With r2SCAN, we obtain for tin interstitial migration in hafnium carbide (Fm-3m, #225) (remark: not checked against measurements) a migration barrier (in all three dimensions) of 3.45 eV, a solution energy at the highest saddle (against bulk Sn) of 13.64 eV, an energy of the true interstitial above the lowest form, where it takes a host atom's site of 1.72 eV and a migration barrier as a true interstitial, never resting on a host atom's site of 1.73 eV.

With RPBE at r2SCAN's lattice, we obtain for Li on Mg's site next to interstitial H in MgO (Fm-3m) (charge 0, Cs symmetry, local vibrational mode: the 2nd highest of 2, a bend or wag of H across its bond to O) a harmonic wavenumber of 1265 cm-1.

With r2SCAN, we obtain for an ordered alloy with Si substituting for 1 of 16 Ge atoms in germanium (Fd-3m, #227) (neutral Ge15Si cell of symmetry R3m) a mean lattice constant a (of the host's cell) of 5.663 Å.

With PW6B95-D3(BJ)//ωB97X-D3(BJ), we obtain for the reactant complex of the gas-phase ligand exchange Ir(hfac)(CO)2 + BH3 → IrH(CO)2 + BH2OC(CF3)(CHC(CF3)(O)) (singlet; hfac: hexafluoroacetylacetonate) (remark: not checked against measurements) an enthalpy at 298 K relative to the separated reactants of -48.1 kJ/mol.

With r2SCAN+rVV10, we obtain for the reaction O-Ta(NMe2)4* + H2O2 → O-Ta(NMe2)3(OOH)* + HNMe2 (co-reactant's ligand exchange; following O-H* + Ta(NMe2)5 → O-Ta(NMe2)4* + HNMe2; the grafted Ta is bonded to one O of the surface) on α-cristobalite SiO2(101) with 4.9 single silanols per nm² (1.63 nm² cell) (remark: so low a frequency is only rough) a lower bound on the transition state's imaginary frequency of 125 cm-1.

Calculations on gaseous MoI4 (name: molybdenum tetraiodide) with binary-encounter-Bethe (BEB) theory on G0W0 levels//ωB97X-D3(BJ) (remark: not checked against measurements) yield a total electron-impact ionization cross section at 70 eV of 27.2 Å², a total electron-impact ionization cross section at 100 eV of 24.9 Å², a total electron-impact ionization cross section at 200 eV of 18.1 Å², a total electron-impact ionization cross section at 500 eV of 10.0 Å² and a total electron-impact ionization cross section at 1000 eV of 5.91 Å².

With ωB97X-D3(BJ), we obtain for gaseous SbMe2(OiPr) (name: isopropoxodimethylantimony) a Hirshfeld charge on the Sb atom of 0.37 e, a Hirshfeld charge on each methyl ligand of -0.09 e and a Hirshfeld charge on the isopropoxo ligand of -0.21 e.

Calculations on a Ca(Al)-O(N) pair in aluminum nitride (charge +1, spin 1/2, about C1 symmetry, nucleus: Al with 4 N at 1.86 to 1.91 Å, 1.91 Å from the atom with the most spin) with HSE06 (remark: the isotropic part lacks core polarization) yield an isotropic ²⁷Al hyperfine coupling a of -28.1 MHz and an axial ²⁷Al hyperfine coupling b (A∥ = a + 2b) of 0.88 MHz.

Calculations on a Si atom (in C4H12NSi; bonded to N and 2 C, and to 2 Ta of the surface) of reacted SiMe3(NMe2) (split into C4H12NSi (on Ta), CH2 (on Ta) and H (on Ta)) on bare θ-TaN(0001), ending in Ta (coverage 1.12 per nm²) with r2SCAN+rVV10 (remark: the surface is metastable, as it has a lower form; other products may be lower) yield a bond length Si-N of 1.84 Å, a shortest bond length Si-C of 1.90 Å, a longest bond length Si-C of 1.91 Å, a bond length Si-Ta (to the surface) of 2.69 Å and a height above the adsorbate-free surface's top heavy atom of 2.1 Å.

Calculations on the Σ5 (310)[001] symmetric tilt grain boundary in bcc Mo (pulled along its normal at 0 K with the lateral lattice held, 52-site bicrystal 5.2 Å across at its narrowest with boundaries 13 Å apart, 520 eV cutoff, strain counted from the clean bicrystal's length, tension positive) with PBEsol yield a normal stress (at 0% strain) of -0.3 GPa, a normal stress (at 3% strain) of 11.1 GPa, a normal stress (at 6% strain) of 20.3 GPa, a normal stress (at 9% strain) of 27.3 GPa, a normal stress (at 10.5% strain) of 30.1 GPa and a normal stress (at 11.25% strain) of 31.3 GPa.

Calculations on CH3CH2I* → CH3CHI* + H* on Ru(0001) precovered with 1.3 cod nm⁻² (1.59 nm² cell, cod: 1,5-cyclooctadiene) with optB88-vdW//rev-vdW-DF2 (remark: the same calculation in rev-vdW-DF2 missed its lab check on clean surfaces' barriers; a lower path, on which other bonds change too, may exist; any barrier to entering the layer is left out; a reactant or product has no intact minimum; further bonds break past the saddle) yield an energy of the transition state relative to the gas-phase reactant of -0.26 eV.

Calculations on the reaction H(surface) + 1/2 Br2(g) → Br(surface) + 1/2 H2(g) on diamond(100)-(2×1), with one H on each dimer atom, after replacing 15.8 H per nm² by Br (1.01 nm² cell) with HSE06//r2SCAN+rVV10 (remark: r2SCAN+rVV10 missed its lab check on metals; a rebuilt layer, which a real surface needn't reach) yield a mean reaction energy (from zero up to this coverage) of 2.00 eV.

Calculations on an O atom (bonded to 4 In at 2.03 to 2.58 Å) in non-crystalline In–Ga–Zn oxide with [In]:[Ga]:[Zn] = 4:1:1 (defect-free, quenched sample 6) with r2SCAN with semicore states (remark: such values missed their lab check; a learned potential made the glass) yield a quadrupole coupling C_Q of ¹⁷O of 2.14 MHz.

With PW6B95-D3(BJ)//ωB97X-D3(BJ), we obtain for the gas-phase reaction MoH2Cp2 + SiH(NH2)3 → MoH3Cp + Si(NH2)3(cyclo[CHCHCHCHCH]) (second reactant: a molecular model of a hydride on nitride; surface modeled: silicon nitride) (remark: not checked against measurements; the saddle lies below the separated products; another of the model's groups binds in the highest saddle, which may lie too low) an activation enthalpy at 298 K (from separated reactants, triplet path) of 268.3 kJ/mol.

With ωB97M-V/C-PCM//B3LYP-D4, we obtain for cleavage of the Si-Si linkage in the Si cluster model SiH3-SiH3 by H2O in aqueous solution (6 further explicit waters, in pure water, associative path) (remark: this method missed its lab check) a Gibbs energy of the reactant complex relative to the separated reactants (25 °C) of 29.7 kJ/mol, a Gibbs energy of the first transition state relative to the separated reactants (Si-O forms and 2 H transfers, 25 °C) of 117.6 kJ/mol, a Gibbs energy of the first intermediate relative to the separated reactants (adduct, 25 °C) of 111.0 kJ/mol, a Gibbs energy of the second transition state relative to the separated reactants (Si-Si breaks, 25 °C) of 128.2 kJ/mol, a Gibbs energy of the second intermediate relative to the separated reactants (with the bond broken and a new group on the center, 25 °C) of 109.6 kJ/mol and a Gibbs energy of the third transition state relative to the separated reactants (H transfer, 25 °C) of 109.2 kJ/mol.

Calculations on Ni on Zr's site in monoclinic ZrO2 (P21/c) (charge -2, spin 1, about C1 symmetry, nucleus: O with 3 Zr at 2.10 to 2.22 Å and 1 Ni at 2.27 Å, 2.27 Å from the atom with the most spin) with DD-PBE0 on HSE06 geometries yield an isotropic ¹⁷O hyperfine coupling a of -10.9 MHz, an axial ¹⁷O hyperfine coupling b (A∥ = a + 2b) of -3.08 MHz, a quadrupole coupling eQVzz/h of ¹⁷O of -0.53 MHz and a net spin on the atom (in its Voronoi cell) of 0.028 electrons.